DFT results

* pristine (001) facet of C54-type TiSi₂, surface Ti atom (bonded to H and 8 Si, and to C of the adsorbate; level with the adsorbate-free surface's top heavy atom) beside intact adsorbed dicobalt hexacarbonyl tert-butylacetylene, coverage 0.64 per nm²: r²SCAN on r²SCAN+rVV10 geometries (remark: the thin slab distorts; the surface is metastable, as it has a lower form; partly dissociated, with a bond stretched by over 18%) initial-state Bader charge of Ti (no core hole) 1.32 e, Bader charge of Ti with the core hole (hole charge included) 0.90 e
* monoclinic HfO2 (P21/c), N on O's site next to Ti on Hf's site, charge -1, on the O site with 4 Hf at 2.14 to 2.25 Å, atom: Ti with 1 N at 1.94 Å and 6 O at 1.96 to 2.35 Å, part of the defect: r2SCAN meta-GGA ground-state partial charge on titanium from Bader analysis 2.25 e
* bare anatase TiO2(101), surface Ti atom (bonded to 5 O, and to Cl of the adsorbate; 0.8 Å below the adsorbate-free surface's top heavy atom; one of 2 alike) beside intact adsorbed SiH2Cl2, coverage 0.86 per nm²: r²SCAN on r²SCAN+rVV10 geometries (remark: at best metastable, as a reacted form is lower) initial-state Bader charge of Ti (no core hole) 2.26 e, Bader charge of Ti with the core hole (hole charge included) 2.06 e
* an extra Ti atom in amorphous Si2N2O, charge +1, mean over cells: r2SCAN meta-GGA (remark: a learned potential made the glass) QTAIM charge of Ti at the transition state of migration 1.59 e, total spin magnetic moment at the top of the migration barrier 1 μB, Ti nearest-neighbor distance at the top of the migration barrier 2.04 Å, network deformation energy of the glass in the activated state of the diffusion hop 5.04 eV
* Ti atom inserted into amorphous Si₄O₅N₂, charge +3, mean over cells' lowest sites: r2SCAN meta-GGA (remark: a learned potential made the glass) Bader charge on the Ti atom 1.90 e, total magnetic moment 1 μB
* Mo2C (Pbcn), interstitial Ti: r2SCAN meta-GGA Bader charge on Ti 1.14 e, Ti magnetic moment 0 μB, trace of the relaxation volume tensor 14.1 Å^3, nearest Ti–C separation 2.26 Å, nearest Ti–Mo separation 2.33 Å
* β-Si3N4 (P63/m), C on Si's site next to Ti on Si's site, charge 0, atom: Ti with 4 N at 1.88 to 1.92 Å, part of the defect: r2SCAN meta-GGA ground-state partial charge on titanium from Bader analysis 2.04 e
* clean TiN(100) surface, surface Ti atom (bonded to 5 N, and to Cl of the adsorbate; level with the adsorbate-free surface's top heavy atom; one of 5 alike) beside the adsorbed product of the step WCl5 → WCl4* + Cl*, coverage 0.86 per nm²: r²SCAN on r²SCAN+rVV10 geometries (remark: may be in another magnetic state; the product may have lower forms) initial-state Bader charge of Ti (no core hole) 1.85 e, Bader charge of Ti with the core hole (hole charge included) 1.47 e, spread of the Ti 2p3/2 initial-state shifts across like atoms (highest minus lowest) 0.44 eV
* bare wurtzite ZnO(10-10), Ti atom (in Cl2Ti; bonded to 2 Cl, and to 4 O of the surface) of the adsorbed product of the step TiCl3* → TiCl2* + Cl* (earlier: TiCl4 dissociates at its bond to Cl), coverage 0.75 per nm²: r²SCAN on r²SCAN+rVV10 geometries (remark: the product may have lower forms) initial-state Bader charge of Ti (no core hole) 2.23 e